First-principles data

Compound, Symmetry, Method, Result
RbKMg2P2, No. 99, r²SCAN+rVV10, field gradient Vzz (Rb) -0.66 ×10²¹ V/m²; field gradient's asymmetry (Rb) 0.00; quadrupole coupling size (Rb) 2.13 MHz; highest NQR line (Rb) 1.06 MHz; field gradient Vzz (K) 0.53 ×10²¹ V/m²; field gradient's asymmetry (K) 0.00
La2CuPtO6, P21/c, r²SCAN+U, field gradient Vzz (La) -11.0 ×10²¹ V/m²; field gradient's asymmetry (La) 0.72; quadrupole coupling size (La) 54.6 MHz; highest NQR line (La) 11.1 MHz; field gradient Vzz (Cu) 21.3 ×10²¹ V/m²; field gradient's asymmetry (Cu) 0.03
BaYCuTe3, No. 11, r²SCAN+rVV10, field gradient Vzz (Cu) 1.39 ×10²¹ V/m²; field gradient's asymmetry (Cu) 0.24; quadrupole coupling size (Cu) 7.42 MHz; highest NQR line (Cu) 3.74 MHz
ZrNi4B4, No. 137, r2SCAN, field gradient Vzz (Zr) -4.59 ×10²¹ V/m²; field gradient's asymmetry (Zr) 0.00; quadrupole coupling size (Zr) 19.5 MHz; highest NQR line (Zr) 5.86 MHz; field gradient Vzz (Ni) 2.12 ×10²¹ V/m²; field gradient's asymmetry (Ni) 0.19
CsAgCrCl6, C2, r²SCAN+U+rVV10, field gradient Vzz (Cr) 1.37 ×10²¹ V/m²; field gradient's asymmetry (Cr) 0.07; quadrupole coupling size (Cr) 4.96 MHz; highest NQR line (Cr) 2.48 MHz
Rb3Cr2SnBr9, No. 164, r²SCAN+U+rVV10, field gradient Vzz (Cr) -0.09 ×10²¹ V/m²; field gradient's asymmetry (Cr) 0.00; quadrupole coupling size (Cr) 0.335 MHz; highest NQR line (Cr) 0.167 MHz; field gradient Vzz (Sn) -1.30 ×10²¹ V/m²; field gradient's asymmetry (Sn) 0.00
Rh6InGa5, No. 65, r2SCAN, field gradient Vzz (In) -0.62 ×10²¹ V/m²; field gradient's asymmetry (In) 0.96; quadrupole coupling size (In) 11.5 MHz; highest NQR line (In) 1.77 MHz
CaZrAs, No. 139, r2SCAN, field gradient Vzz (Ca) -1.49 ×10²¹ V/m²; field gradient's asymmetry (Ca) 0.00; quadrupole coupling size (Ca) 1.47 MHz; highest NQR line (Ca) 0.315 MHz; field gradient Vzz (Zr) -1.02 ×10²¹ V/m²; field gradient's asymmetry (Zr) 0.36
TlOsF6, No. 166, r2SCAN, field gradient Vzz (Tl) 4.09 ×10²¹ V/m²; field gradient's asymmetry (Tl) 0.00; field gradient Vzz (F) 12.9 ×10²¹ V/m²; field gradient's asymmetry (F) 0.14
CeGdAl2O6, No. 44, r²SCAN+U, field gradient Vzz (Gd) -9.24 ×10²¹ V/m²; field gradient's asymmetry (Gd) 0.50; quadrupole coupling size (Gd) 284 MHz; highest NQR line (Gd) 148 MHz; field gradient Vzz (Al) -0.157 ×10²¹ V/m²; field gradient's asymmetry (Al) 0.19
BaAg6As2, No. 123, r2SCAN, field gradient Vzz (Ba) 1.43 ×10²¹ V/m²; field gradient's asymmetry (Ba) 0.00; quadrupole coupling size (Ba) 8.15 MHz; highest NQR line (Ba) 4.08 MHz; field gradient Vzz (As) 19.8 ×10²¹ V/m²; field gradient's asymmetry (As) 0.00
LaRhCuZn, No. 160, r2SCAN, field gradient Vzz (La) -10.6 ×10²¹ V/m²; field gradient's asymmetry (La) 0.00; quadrupole coupling size (La) 52.8 MHz; highest NQR line (La) 11.3 MHz; field gradient Vzz (Rh) 8.69 ×10²¹ V/m²; field gradient's asymmetry (Rh) 0.00
NbW2, No. 69, r2SCAN, field gradient Vzz (Nb) 4.65 ×10²¹ V/m²; field gradient's asymmetry (Nb) 0.60; quadrupole coupling size (Nb) 36.0 MHz; highest NQR line (Nb) 5.82 MHz; field gradient Vzz (W) -4.05 ×10²¹ V/m²; field gradient's asymmetry (W) 0.18
Rh2GaSi, No. 123, r2SCAN, field gradient Vzz (Si) -1.17 ×10²¹ V/m²; field gradient's asymmetry (Si) 0.00
Fr2SrF4, No. 139, r2SCAN, field gradient Vzz (Fr) -10.5 ×10²¹ V/m²; field gradient's asymmetry (Fr) 0.00; field gradient Vzz (Sr) -0.095 ×10²¹ V/m²; field gradient's asymmetry (Sr) 0.00; quadrupole coupling size (Sr) 0.699 MHz; highest NQR line (Sr) 0.117 MHz
BaSrNiGa, No. 160, r²SCAN+rVV10, field gradient Vzz (Ga) 6.68 ×10²¹ V/m²; field gradient's asymmetry (Ga) 0.00; quadrupole coupling size (Ga) 27.6 MHz; highest NQR line (Ga) 13.8 MHz
CoTiI6, No. 12, r²SCAN+U+rVV10, field gradient Vzz (Co) 8.53 ×10²¹ V/m²; field gradient's asymmetry (Co) 0.23; quadrupole coupling size (Co) 86.6 MHz; highest NQR line (Co) 18.5 MHz; field gradient Vzz (Ti) 0.43 ×10²¹ V/m²; field gradient's asymmetry (Ti) 1
CdInPS, R3m, r²SCAN+rVV10, field gradient Vzz (Cd) -6.59 ×10²¹ V/m²; field gradient's asymmetry (Cd) 0.00; field gradient Vzz (In) 9.56 ×10²¹ V/m²; field gradient's asymmetry (In) 0.00; quadrupole coupling size (In) 178 MHz; highest NQR line (In) 29.7 MHz
Ca2LaGeS4Cl3, No. 36, r2SCAN, field gradient Vzz (Ca) -1.34 ×10²¹ V/m²; field gradient's asymmetry (Ca) 0.58; quadrupole coupling size (Ca) 1.32 MHz; highest NQR line (Ca) 0.273 MHz; field gradient Vzz (La) -7.48 ×10²¹ V/m²; field gradient's asymmetry (La) 0.13
KSr2IO6, No. 14, r2SCAN, field gradient Vzz (K) -1.98 ×10²¹ V/m²; field gradient's asymmetry (K) 0.39; quadrupole coupling size (K) 2.89 MHz; highest NQR line (K) 1.48 MHz; field gradient Vzz (Sr) -5.75 ×10²¹ V/m²; field gradient's asymmetry (Sr) 0.96
Y3AgZn3, No. 12, r2SCAN, field gradient Vzz (Ag) -7.86 ×10²¹ V/m²; field gradient's asymmetry (Ag) 0.53
ScMgAl2, No. 63, r2SCAN, field gradient Vzz (Sc) 1.50 ×10²¹ V/m²; field gradient's asymmetry (Sc) 0.18; quadrupole coupling size (Sc) 7.99 MHz; highest NQR line (Sc) 1.71 MHz; field gradient Vzz (Mg) -0.41 ×10²¹ V/m²; field gradient's asymmetry (Mg) 0.84
Na3WO4Cl, No. 129, r2SCAN, field gradient Vzz (Cl) -2.06 ×10²¹ V/m²; field gradient's asymmetry (Cl) 0.00; quadrupole coupling size (Cl) 4.06 MHz; highest NQR line (Cl) 2.03 MHz
YAc3O6, R-3, r2SCAN, field gradient Vzz (Ac) -26.9 ×10²¹ V/m²; field gradient's asymmetry (Ac) 0.31